First-principles data

Calculations on a (100)-cut slab of Ag4 Pd1 Sn1 (≈9-Å-thick layer, indices in the ordered crystal's lattice basis) with r²SCAN (remark: doubtful) yield a DOS within ~0.2 eV of E$_F$ of 0.216 states/eV per atom.